rock-salt CaSe: theory against experiment

### Melting point
| source | value | notes |
|---|---|---|
| r²SCAN | 2503 K | calculated |
| experiment | 1400 °C, or 1673 K | - |

### Density
| source | value | notes |
|---|---|---|
| vdW-DF-cx | 3.88 g/cm³ | calculated |
| PBEsol | 3.898 g/cm³ | calculated |
| PBE | 3.729 g/cm³ | calculated |
| r²SCAN | 3.78 g/cm³ | calculated |
| HSEsol | 3.88 g/cm³ | calculated |
| HSE06 | 3.76 g/cm³ | calculated |
| r2SCAN+rVV10 | 3.83 g/cm³ | calculated |
| HSE06+D3 | 3.98 g/cm³ | calculated |
| experiment | 3.77 g/cm³ | B1 |
| experiment | 3.82 g/cm³ | - |
| experiment | 3.8 g/cm³ | - |

### Formation energy
| source | value | notes |
|---|---|---|
| r2SCAN+D4 | -2.319 eV/atom | calculated |
| PBE | -2.03 eV/atom | calculated |
| PBE0 | -2.235 eV/atom | calculated |
| revTPSS | -2.158 eV/atom | calculated |
| LDA | -2.115 eV/atom | calculated |
| PBE+D3 | -2.092 eV/atom | calculated |
| RPBE | -1.949 eV/atom | calculated |
| optB88-vdW | -2.18 eV/atom | calculated |
| PBEsol | -2.049 eV/atom | calculated |
| HSE06 | -2.212 eV/atom | calculated |
| r2SCAN0 | -2.418 eV/atom | calculated |
| r²SCAN | -2.324 eV/atom | calculated |
| revPBE+D3 | -2.133 eV/atom | calculated |
| vdW-DF-cx | -2.105 eV/atom | calculated |
| experiment | -88 kcal/mol, or -1.91 eV/atom | formation enthalpy, 298 K |
| experiment | -368.2 kJ/mol, or -1.908 eV/atom | formation enthalpy, single crystal, 298 K |
| experiment | -364 kJ/mol, or -1.89 eV/atom | formation enthalpy, cubic |
| experiment | -368.4 kJ/mol, or -1.909 eV/atom | formation enthalpy |